Simulation summary

At the r²SCAN+rVV10 level, a surface O atom (bonded to Si, and to Al of the adsorbate; 0.4 Å below the adsorbate-free surface's top heavy atom; one of 2 alike) beside the adsorbed product of the step O-H* + O-AlCl2* → (O)2AlCl* + HCl (earlier: AlCl3 monomer binds at O-H and loses Cl as HCl) on (101) face of alpha-cristobalite SiO$_2$ carrying 4.9 hydroxyls per square nanometre as single silanols (coverage 0.61 per nm²) (remark: the product may have lower forms) shows a d_O-Si of 1.61 Å and an O–Al bond length to the adsorbate of 1.74 Å.
According to HSE06, a S$_{O}$ center in ordered Hf$_{0.5}$Zr$_{0.5}$O$_2$ (Pc) (on the O site with 2 Hf + 1 Zr neighbours at a mean 2.11 Å, net spin 1 μB at charge +1 and 0 μB at charge 0) (remark: one charge is never the lowest (negative U); such energies were too low in their lab check) has a vertical optical emission energy, conduction band to defect, charge +1 before capture of 3.09 eV and a vertical photoionisation energy for electron release from charge state 0 of 5.01 eV.